The reaction [C2H3O2]* + Ru(cymene)(chd) → [C2H3O2]Ru(cymene)* + chd (Ru(cymene)(chd) = (1,3-cyclohexadiene)(p-cymene)ruthenium) at a full inhibitor layer of acetic acid (bound by AcOH → C2H3O2* + ½ H2; 7.6 per nm²), less one molecule per cell, on clean Ru(0001) surface (supercell area of 1.57 nm²) was studied in optB88-vdW//r2SCAN+rVV10 (remark: not checked against measurements), where its reaction energy (from the separated reactants to the separated products) equals 2.31 eV.

the reaction Al(CH3)2* + TiCl4* → Al(CH3)2Cl* + TiCl3* on Al-terminated Al3Ti(110) was studied in optB88-vdW//rev-vdW-DF2 (remark: this method puts whole depositions too far uphill; an adsorbate has partly split), where its reaction energy (each species adsorbed separately) equals 0.46 eV.

The reaction O-SiMe2(NMe2)* + OH → O-SiMe2(NMeCH2)* + H2O (hydrogen abstraction by a radical; following O-H* + SiMe2(NMe2)2 → O-SiMe2(NMe2)* + HNMe2; the grafted Si is bonded to one O of the surface) on α-cristobalite SiO2(101) with 4.9 single silanols per nm² (1.63 nm² cell) was studied in rev-vdW-DF2//r2SCAN+rVV10 (remark: not checked against measurements), where its reaction energy (from the separated reactants to the separated products) equals -1.17 eV, its reaction energy (from the separated reactants to the adsorbed products, before desorption) equals -1.43 eV and its desorption energy of the gaseous product equals 0.26 eV.

The reaction Br* + H* → HBr(g) (recombinative desorption) at the two atoms of one dimer (Ge-Br and Ge-H) on otherwise bare Si(001)-(2×1) (surface supercell of 2.36 nm²) was studied in RPBE//r2SCAN+rVV10 (remark: not checked against measurements), where its reaction energy (to the separated products) equals 1.47 eV, its reaction energy (to the adsorbed products, before desorption) equals 1.44 eV and its desorption energy of the gaseous product equals 0.03 eV.

The reaction Si-H + H2 → Si-H + H2 of one molecule with one Si-H bond in hydrogenated amorphous silicon-carbon alloy (a-SiC:H) with 42 at.% H (model composition Si40C44H60) (at one 1.5 Å Si–H bond selected for a low product energy, attacked Si coordinated by 1 H and 3 C, leaving H by 1 Si) was studied in PBE0-D3(BJ) on r2SCAN+rVV10 geometries (remark: the same calculation in r2SCAN+rVV10 missed its lab check on reaction energies; the glass is a bond-switching model; an exchange, so it measures only a rearrangement of the glass), where its reaction energy (from the free gas and the empty glass, with the by-product removed to the gas, negative if favourable) equals 0.00 eV.

Within r2SCAN+rVV10, the reaction [C5H13O2Si]* + Mo(CO)6 → [C5H13O2Si]Mo(CO)5* + CO at a full inhibitor layer of trimethoxy(propyl)silane (bound by Si(nPr)(OMe)3 → SiC5H13O2* + CH2O* + ½ H2; 2.0 per nm²) on clean Mo(110) surface (supercell area of 1.54 nm²) (remark: not checked against measurements) is found to have a reaction energy (from the separated reactants to the adsorbed products) of -1.13 eV and a reaction energy (from the separated reactants to the separated products) of 0.91 eV.

Within RPBE//rev-vdW-DF2, the reaction Al(CH3CH(CH2)CH3)Br* → AlBr* + CH3CH(CH2)CH3* on Al/Sc-terminated Al3Sc(111) (remark: this method puts whole depositions too far uphill) is found to have a reaction energy (each species adsorbed separately) of 0.37 eV.

The reaction Si-N + HCl → Si-Cl + H-N of one molecule with one Si-N bond in non-crystalline Si3N4 (one bond selected for low E_TS, r = 1.77 Å, CN(attacked Si) = 4 N, CN(leaving N) = 3 Si, θ(Si–N–Si) = 108° and 123° relative to the bond) was studied in PBE0-D3(BJ) on r2SCAN+rVV10 geometries (remark: the same calculation in r2SCAN+rVV10 missed its lab check on reaction energies; a learned potential made the glass; the molecule splits at another bond first; the attacked bond doesn't fully break), where its reaction energy (from the free gas and the empty glass, negative if favourable) equals 1.04 eV.

the reaction Ti(CH3)Cl3* + H* → TiCl3* + CH4* on Al-terminated γ-TiAl(110) was studied in r2SCAN+rVV10//rev-vdW-DF2 (remark: this method puts whole depositions too far uphill; the energy of spin polarization is rev-vdW-DF2's; the slab's lower magnetic state isn't used), where its reaction energy (each species adsorbed separately) equals 0.43 eV.

Within RPBE//rev-vdW-DF2, the reaction CHNH* → CNH* + H* on Si-terminated hexagonal MoSi2(10-11) (remark: not checked against measurements) is found to have a reaction energy (each species adsorbed separately) of 0.50 eV.

the reaction Ti(N(CH3)2)Cl* → Ti(N(CH3)2)* + Cl* on Si-terminated C54-TiSi2(111) was studied in rev-vdW-DF2 (remark: this method puts whole depositions too far uphill), where its reaction energy (each species adsorbed separately) equals 0.64 eV.

The reaction HfCl4 → HfCl3* + Cl* on amorphous HfO2 with 6.7 OH/nm² (supercell area of 1.19 nm²) was studied in r2SCAN+rVV10 (remark: not checked against measurements; one patch of a glass that a learned potential made), where its reaction energy (from the separated reactants to the adsorbed products) equals -2.65 eV.

the reaction Ir(cod)* + O* → Ir(cyclo[CCH2CH2CHCHCH2CH2CH])* + OH* on Ir(111) (cod: 1,5-cyclooctadiene) was studied in r2SCAN+rVV10//rev-vdW-DF2 (remark: this method puts whole depositions too far uphill), where its reaction energy (each species adsorbed separately) equals -0.03 eV.

Within RPBE//rev-vdW-DF2, the dissociation step *CCN → *CN + *C on the (111) facet of Rh (remark: not checked against measurements) is found to have a reaction energy (each species adsorbed separately) of 0.32 eV.

Within r2SCAN+rVV10, the reaction MoCl5 → MoCl4* + Cl* at a full inhibitor layer of butylsilane (bound by SiH3(nBu) + H* → SiC4H11* + H2; 2.7 per nm²), less one molecule per cell, on amorphous Al2O3 with 7.2 OH/nm² (supercell area of 1.11 nm²) (remark: not checked against measurements; in the adsorbed product the ligand only bridges to the surface; one patch of a glass that a learned potential made; the slab has a lower form) is found to have a reaction energy (from the separated reactants to the adsorbed products) of -1.12 eV.

The ligand transfer F* + BCl3 → Cl* + BFCl2, which hands Cl to the added Al atom (originally bonded to 5 F; already with 2 Cl in place of as many F) on α-AlF3(01-12) with one added AlF3 unit (1.92 nm² cell) was studied in ωB97M-V//r2SCAN+rVV10 (remark: not checked against measurements; other bonds change too; the product has a lower form), where its reaction energy (from the separated reactants to the separated products) equals 0.26 eV and its desorption energy of the gaseous product equals 0.28 eV.

Within RPBE//rev-vdW-DF2, SiCl2N(CH3)2* dissociation to SiClN(CH3)2* + Cl* on the NiSi(111) surface exposing both Ni and Si (remark: not checked against measurements; the surface itself rearranges) is found to have a reaction energy (each species adsorbed separately) of -0.41 eV.

the elementary step Ni(CH2CHCH2)* + * → Ni(CH2CHCH)* + H* on NiSi2(111) with Si termination was studied in RPBE//rev-vdW-DF2 (remark: this method puts whole depositions too far uphill), where its reaction energy (each species adsorbed separately) equals 0.95 eV.

Within RPBE//rev-vdW-DF2, HF* dissociation to F* and H* on the Si-terminated NbSi2(10-12) surface (remark: not checked against measurements) is found to have a reaction energy (each species adsorbed separately) of -1.21 eV.

the surface reaction CHNH_ads → CH_ads + NH_ads on Al3Ta(110), Al termination was studied in optB88-vdW//rev-vdW-DF2 (remark: not checked against measurements), where its reaction energy (each species adsorbed separately) equals -0.99 eV.

The reaction [CH3S]* + Ru(tmm)(CO)3 → [CH3S]Ru(tmm)(CO)2* + CO (Ru(tmm)(CO)3 = tricarbonyl(trimethylenemethane)ruthenium) at a full inhibitor layer of methanethiol (bound by MeSH → CH3S* + ½ H2; 6.1 per nm²), less one molecule per cell, on clean Cu(111) surface (supercell area of 1.48 nm²) was studied in r2SCAN+rVV10 (remark: not checked against measurements), where its reaction energy (from the separated reactants to the adsorbed products) equals -0.25 eV.